## Ti3Fe3CN5 in P3m1, trigonal
OFR2 results
remark: doubtful: it includes the strain energy of another functional's geometry
E_form: -0.9 eV/atom

## PbSrSc4O8 in P-31m
GGA-PBEsol results
remark: doubtful
hole effective mass (harmonic mean over directions): 3.322 m_0